Calculated properties

Within HSE06 ΔSCF on r2SCAN+rVV10 geometries, a surface As atom (bonded to 2 Ga, and to O of the adsorbate; 1.3 Å above the adsorbate-free surface's top heavy atom) beside intact adsorbed O3 on bare, unpassivated (110) GaAs (coverage 0.74 × 10¹⁴ cm⁻²) (remark: its lab check passed, but had no case like this; its calibration, in a metal, may not carry over; at best metastable, as a reacted form is lower; a bond of the surface opens) is found to have a core-level As 3d5/2 binding energy (from the vacuum level of the adsorbate-free surface, calibrated to one measured line) of 46.51 eV.